BaZn₃Al₄ in P4/mmm, tetragonal was studied in r2SCAN meta-GGA, where its average Bader volume of Ba equals 25.4 Å3, its average Bader volume of Zn equals 23.9 Å3 and its average Bader volume of Al equals 16.1 Å3.
Zr₂NH₂ in P-3m1, trigonal was studied in r2SCAN meta-GGA, where its average Bader volume of Zr equals 12.9 Å3, its average Bader volume of N equals 12.5 Å3 and its average Bader volume of H equals 6.5 Å3.
BaAu₄Sb₄ in P4₂/n, tetragonal was studied in r²SCAN+rVV10, where its average Bader volume of Ba equals 28.9 Å3, its average Bader volume of Au equals 27.0 Å3 and its average Bader volume of Sb equals 25.6 Å3.
Within r2SCAN meta-GGA, La6Ir3Cu in P21/m is found to have an average Bader volume of La of 26.6 Å3, an average Bader volume of Ir of 35.3 Å3 and an average Bader volume of Cu of 31.8 Å3.
Within r2SCAN meta-GGA, Mg₂Ru₅AlP₂ in P4/mbm, tetragonal is found to have an average Bader volume of Mg of 5.5 Å3, an average Bader volume of Ru of 19.8 Å3, an average Bader volume of Al of 6.7 Å3 and an average Bader volume of P of 12.7 Å3.
Sc2Ti4Ge3N3 in C2/c was studied in r2SCAN meta-GGA, where its average Bader volume of Sc equals 10.0 Å3, its average Bader volume of Ti equals 9.6 Å3, its average Bader volume of Ge equals 22.4 Å3 and its average Bader volume of N equals 12.4 Å3.
Within r2SCAN meta-GGA, Sc2ZrRh5B2 in P4/mbm is found to have an average Bader volume of Sc of 10.1 Å3, an average Bader volume of Zr of 12.6 Å3, an average Bader volume of Rh of 18.4 Å3 and an average Bader volume of B of 8.0 Å3.
Within r2SCAN meta-GGA, AgSeS in R3m, rhombohedral is found to have an average Bader volume of Ag of 18.5 Å3, an average Bader volume of Se of 26.3 Å3 and an average Bader volume of S of 24.0 Å3.
LaHfSe₃ in C2/m, monoclinic was studied in r²SCAN+rVV10, where its average Bader volume of La equals 21.5 Å3, its average Bader volume of Hf equals 14.1 Å3 and its average Bader volume of Se equals 30.9 Å3.
Ca5Ta4O15 in P-3c1 was studied in r2SCAN meta-GGA, where its average Bader volume of Ca equals 11.7 Å3, its average Bader volume of Ta equals 9.1 Å3 and its average Bader volume of O equals 13.5 Å3.
FrGeF₅ in Imma, orthorhombic was studied in r2SCAN meta-GGA, where its average Bader volume of Fr equals 38.1 Å3, its average Bader volume of Ge equals 5.6 Å3 and its average Bader volume of F equals 15.9 Å3.
Within r2SCAN meta-GGA, PtRh₅Se₈ in F-43m, cubic is found to have an average Bader volume of Pt of 24.4 Å3, an average Bader volume of Rh of 16.5 Å3 and an average Bader volume of Se of 21.2 Å3.
Within r2SCAN meta-GGA, Ca₃IrIn in Fmmm, orthorhombic is found to have an average Bader volume of Ca of 15.7 Å3, an average Bader volume of Ir of 39.3 Å3 and an average Bader volume of In of 46.8 Å3.
Within r2SCAN meta-GGA, ordered MgGa₀.₅Al₁.₅ in R-3m, rhombohedral is found to have an average Bader volume of Mg of 7.1 Å3, an average Bader volume of Ga of 28.3 Å3 and an average Bader volume of Al of 22.3 Å3.
Within r²SCAN+rVV10, Cs₂TiS₃ in Cmcm, orthorhombic is found to have an average Bader volume of Cs of 37.3 Å3, an average Bader volume of Ti of 9.6 Å3 and an average Bader volume of S of 33.2 Å3.
Within r2SCAN meta-GGA, GdAlO3 in R-3c is found to have an average Bader volume of Gd of 13.6 Å3, an average Bader volume of Al of 3.0 Å3 and an average Bader volume of O of 11.6 Å3.
C10H12Br4Cl2CuN2O in P-1 was studied in r²SCAN+rVV10, where its average Bader volume of Cl equals 29.1 Å3.
Within r2SCAN meta-GGA, MgZr₅Co₆ in Immm, orthorhombic is found to have an average Bader volume of Mg of 5.7 Å3, an average Bader volume of Zr of 14.2 Å3 and an average Bader volume of Co of 19.3 Å3.
Within r2SCAN meta-GGA, La₃IrPd₂Sn₃ in P-62m, hexagonal is found to have an average Bader volume of La of 22.0 Å3, an average Bader volume of Ir of 24.4 Å3, an average Bader volume of Pd of 25.0 Å3 and an average Bader volume of Sn of 24.4 Å3.
Within r2SCAN meta-GGA, TiNb₂Mo₆ in P-1, triclinic is found to have an average Bader volume of Ti of 10.4 Å3, an average Bader volume of Nb of 15.1 Å3 and an average Bader volume of Mo of 17.4 Å3.
Within r2SCAN meta-GGA, ScCrRh₁₄ in P4/mmm, tetragonal is found to have an average Bader volume of Sc of 9.0 Å3, an average Bader volume of Cr of 9.9 Å3 and an average Bader volume of Rh of 14.6 Å3.
Ni₆Rh₂Pt in C2/m, monoclinic was studied in r2SCAN meta-GGA, where its average Bader volume of Ni equals 10.5 Å3, its average Bader volume of Rh equals 14.3 Å3 and its average Bader volume of Pt equals 16.3 Å3.
Within r²SCAN+rVV10, ordered In₁.₅Al₀.₅Cl₃ in Cmc2₁, orthorhombic is found to have an average Bader volume of In of 31.8 Å3, an average Bader volume of Al of 4.5 Å3 and an average Bader volume of Cl of 34.3 Å3.
Within r2SCAN meta-GGA, SmPtF₇ in P2₁/c, monoclinic is found to have an average Bader volume of Sm of 14.5 Å3, an average Bader volume of Pt of 12.1 Å3 and an average Bader volume of F of 14.4 Å3.
Within r2SCAN meta-GGA, La₂GdMg₃Rh₂Pt in Amm2, orthorhombic is found to have an average Bader volume of La of 23.3 Å3, an average Bader volume of Gd of 19.6 Å3, an average Bader volume of Mg of 7.8 Å3, an average Bader volume of Rh of 34.1 Å3 and an average Bader volume of Pt of 42.5 Å3.
V2O5 in Fdd2 was studied in r2SCAN meta-GGA, where its average Bader volume of V equals 8.0 Å3 and its average Bader volume of O equals 19.6 Å3.
Within r2SCAN meta-GGA, Sc6BiP2Se3 in C2/m is found to have an average Bader volume of Sc of 11.4 Å3, an average Bader volume of Bi of 35.5 Å3, an average Bader volume of P of 28.6 Å3 and an average Bader volume of Se of 30.4 Å3.
Within r²SCAN+rVV10, Zn₃InSb₃ in R-3, rhombohedral is found to have an average Bader volume of Zn of 17.1 Å3, an average Bader volume of In of 22.8 Å3 and an average Bader volume of Sb of 33.9 Å3.
Li₂S₂O₇ in Pnma, orthorhombic was studied in r2SCAN meta-GGA, where its average Bader volume of Li equals 3.2 Å3, its average Bader volume of S equals 3.7 Å3 and its average Bader volume of O equals 16.7 Å3.
Sc₃Ni₈Ge in R3m, rhombohedral was studied in r2SCAN meta-GGA, where its average Bader volume of Sc equals 10.4 Å3, its average Bader volume of Ni equals 13.6 Å3 and its average Bader volume of Ge equals 17.2 Å3.
Within r2SCAN meta-GGA, Cs₂RbK₂ReO₆ in C2/m, monoclinic is found to have an average Bader volume of Cs of 31.4 Å3, an average Bader volume of Rb of 24.8 Å3, an average Bader volume of K of 19.0 Å3, an average Bader volume of Re of 8.9 Å3 and an average Bader volume of O of 15.3 Å3.
Ca13Al14 in C2/m was studied in r2SCAN meta-GGA, where its average Bader volume of Ca equals 16.4 Å3 and its average Bader volume of Al equals 34.6 Å3.